Calculated properties

HISS run on oxygen vacancy with an added hydrogen atom near the interface of orthorhombic Hf0.5Zr0.5O2(100) deposited on amorphous SiO2, 5.7 Å into the amorphous SiO2 from interface 1 (remark: one site in one model; the same calculation in HSE06 missed its lab check) finished: (+1/0) charge transition level above the VBM of orthorhombic Hf0.5Zr0.5O2 = 4.83 eV, (0/-1) charge transition level above the VBM of orthorhombic Hf0.5Zr0.5O2 = 6.04 eV